DFT results

CsInI4 (P2_1/c) was studied in r2SCAN+rVV10, where its hole eff. mass (c direction) equals 0.48 mₑ and its hole effective mass along b equals 9.9 mₑ. ThHfN2Te (P21/m) was studied in r2SCAN shifted to the HSE06 gap, where its calculated E_onset − Eg equals 0.74 eV, its direct optical absorption onset E_onset at 10 μm⁻¹ equals 3.11 eV, its direct contribution to the absorption coefficient at 589 nm equals 0.00 per μm and its ideal solar cell efficiency for a 0.5 μm thick absorber with direct absorption only equals 7.4 %. LaRh3Si2 (P6/mmm) was studied in r²SCAN, where its 450 nm reflectance equals 43 %, its 550 nm reflectance equals 61 %, its 633 nm reflectance equals 60 % and its 650 nm reflectance equals 60 %. Within r²SCAN, Ag3NbO4 (C2/c) is found to have a ΔE(VB1–VB2) of 0.13 eV. Th6Mn23-type Yb6Fe23 (Fm-3m) was studied in r²SCAN, where its number of 5d electrons per ytterbium atom in filled states equals 2.4, its normalized first moment of the occupied Yb 5d projected density of states about EF equals -2.24 eV, its number of 4f electrons per ytterbium atom in filled states equals 13.5, its normalized first moment of the occupied Yb 4f projected density of states about EF equals -0.99 eV, its number of 3d electrons per iron atom in filled states equals 6.7 and its normalized first moment of the occupied Fe 3d projected density of states about EF equals -2.38 eV. Within r2SCAN+rVV10, Gd6FeBi2 (P-62m) is found to have a bare Drude plasma energy of 1.58 eV, a lowest bare plasma energy over all polarisations of 1.39 eV, a lowest plasmon energy of 13.45 eV, a solar absorptivity of the opaque material of 55 %, a light transmittance τv of a 10 nm layer of 34 % and a spectral extent of optical hyperbolicity of 0.00 eV. Within r2SCAN+U, LaZnFeTiO6 (Pc) is found to have an electron effective mass for density of states calculations of 18 mₑ, an electron effective density of states (Nc) at room temperature of 1.9e+21 per cm³, an energy separation to the next conduction band of the same spin of 0.00 eV, a valence-band hole effective mass of 9.0 mₑ, a mdh* of 8.4 mₑ and a Nv at room temperature of 6.1e+20 per cm³. trirutile Ta2VO6 was studied in r2SCAN+U, where its electron effective mass for density of states calculations equals 3.9 mₑ, its electron effective density of states (Nc) at room temperature equals 2e+20 per cm³, its energy separation to the next conduction band of the same spin equals 0.04 eV, its valence-band hole effective mass equals 6.3 mₑ, its mdh* equals 7.8 mₑ and its Nv at room temperature equals 5.5e+20 per cm³. Within r2SCAN+rVV10, InSbTe3 (P2_1/m) is found to have an EFG tensor eigenvalue Vzz for In of 1.92 ×10²¹ V/m², an EFG asymmetry (In) of 0.85, an In quadrupolar coupling magnitude of 35.8 MHz, a maximum indium nuclear quadrupole resonance (NQR) frequency of 5.59 MHz, an EFG tensor eigenvalue Vzz for Sb of -2.65 ×10²¹ V/m² and an EFG asymmetry (Sb) of 0.59. Within r²SCAN, Sc3IrGa2Al3 (P-62m) is found to have an orbital-resolved DOS at EF for Sc 3d (eV⁻¹ per Sc atom) of 0.43, an orbital-resolved DOS at EF for Ir 5d (eV⁻¹ per Ir atom) of 0.23, an orbital-resolved DOS at EF for Ga 4s (eV⁻¹ per Ga atom) of 0.007, an orbital-resolved DOS at EF for Ga 4p (eV⁻¹ per Ga atom) of 0.24 and an orbital-resolved DOS at EF for Al 3p (eV⁻¹ per Al atom) of 0.22. Within r2SCAN+rVV10, Ca4BiSbS (Cmcm) is found to have an EFG tensor eigenvalue Vzz for Bi of -26.5 ×10²¹ V/m², an EFG asymmetry (Bi) of 0.03, a Bi quadrupolar coupling magnitude of 271 MHz, a maximum bismuth nuclear quadrupole resonance (NQR) frequency of 45.1 MHz, an EFG tensor eigenvalue Vzz for Sb of -11.8 ×10²¹ V/m² and an EFG asymmetry (Sb) of 0.04. Within r²SCAN, Ca2Pd6Ge (C2/m) is found to have an EFG tensor eigenvalue Vzz for Ca of 0.74 ×10²¹ V/m², an EFG asymmetry (Ca) of 0.05, a Ca quadrupolar coupling magnitude of 0.732 MHz, a maximum calcium nuclear quadrupole resonance (NQR) frequency of 0.157 MHz, an EFG tensor eigenvalue Vzz for Ge of -9.42 ×10²¹ V/m² and an EFG asymmetry (Ge) of 0.17. Within r²SCAN, Ca2NiPdN (P4/mmm) is found to have an interband contribution to ε2 at 0.5 eV of 28, an interband contribution to ε2 at 0.75 eV of 11, an interband contribution to ε2 at 1 eV of 11, an interband contribution to ε2 at 1.25 eV of 12, an interband contribution to ε2 at 1.5 eV of 15 and an interband contribution to ε2 at 2 eV of 16. TiGeO4 (I-4m2) was studied in r2SCAN + SOC, where its spin-orbit-induced spin splitting in the valence band equals 9 meV and its spin splitting ΔCB equals 0.00 meV. Within HSE, Ca2NiMnO6 (P312) is found to have a calculated band gap of 3.1 eV. Within r²SCAN, Pd2RhO6 (P4_2/mnm) is found to have a formation energy per atom of -0.6 eV atom⁻¹. Within r2SCAN+U, Li4Fe3V3Sb2O16 (P1) is found to have a formation energy relative to the convex hull of 23 meV atom⁻¹, a theoretical density of 4.82 g/cm³ and a formation energy E_f calculated with spin–orbit coupling (SOC) of -2.089 eV atom⁻¹. NaAgSe (P4/nmm) was studied in r²SCAN, where its conduction-band effective mass equals 0.13 mₑ. Within r2SCAN shifted to the HSE06 gap, Y(SO4)(OH) (P2_1/c) is found to have a refractive index extrapolated to infinite wavelength of 1.69, a high-frequency dielectric constant of 2.87, an index of refraction n for 589 nm light of 1.71, a Δn(λ → ∞) of 0.013, a birefringence at 589 nm of 0.014 and an Abbe number of 72. Within r2SCAN+rVV10, CsBaUSe4 (Cmcm) is found to have a maximum spin moment within an atomic sphere of 1.29 μB. Cs2KAu3Bi2 (R-3m) was studied in r2SCAN+rVV10, where its volume equals 36 Å³ per atom. Within r²SCAN, La4CoAu (C2/c) is found to have a number of 5d electrons per gold atom in filled states of 9.5 and a normalized first moment of the occupied Au 5d projected density of states about EF of -5.13 eV. La2Au3Al (Fmmm) was studied in r²SCAN, where its density of states at the Fermi energy equals 0.77 per eV per atom. Within r²SCAN, MgCu (Pm-3m) is found to have a mean Bader atomic volume of magnesium of 5.8 Å³ and a mean Bader atomic volume of copper of 24.5 Å³. Within r2SCAN+U, LiMn2(P2O7)2 (P1) is found to have a hole effective mass along a direction 6° from [1−10] of 2.3 mₑ and a hole effective mass along a direction 20° from [110] of 4.0 mₑ. Within r²SCAN, ScAlSn (Cmcm) is found to have a modulus of rigidity (G) of 34.3 GPa, an elastic modulus (E) of 89.5 GPa, a ν of 0.30, a theoretical density of 4.98 g/cm³, a bulk modulus of 74.6 GPa and a universal elastic anisotropy (AU) of 1.9. Within r²SCAN, Gd4PdCd (F-43m) is found to have a C11 of 88.0 GPa, a C12 of 37.9 GPa and a C44 of 23.4 GPa. Li8PbO6 (R-3) was studied in HSE, where its calculated band gap equals 4.1 eV. Within r²SCAN, ScFeSi (I4/mmm) is found to have a number of 3d electrons per scandium atom in filled states of 1.9, a normalized first moment of the occupied Sc 3d projected density of states about EF of -1.72 eV, a number of 3d electrons per iron atom in filled states of 6.7, a normalized first moment of the occupied Fe 3d projected density of states about EF of -2.65 eV, a number of 3p electrons per silicon atom in filled states of 3.3 and a normalized first moment of the occupied Si 3p projected density of states about EF of -2.92 eV. PbZr3O8 (I-42m) was studied in HSE, where its calculated band gap equals 3.6 eV. C4H8AgBF4S2 (P-1) was studied in r2SCAN+rVV10 shifted to the HSE06 gap, where its RI at 589 nm (vibration direction 44° from b) equals 1.71, its n (λ = 589 nm, E at 44° to c) equals 1.75 and its index of refraction at 29° to the a-axis for a wavelength of 589 nm equals 1.78. Within r²SCAN, Cs3PO3S (P2_1/m) is found to have a mean Bader atomic volume of cesium of 35.3 Å³, a mean Bader atomic volume of phosphorus of 4.4 Å³, a mean Bader atomic volume of oxygen of 17.7 Å³ and a mean Bader atomic volume of sulfur of 35.4 Å³.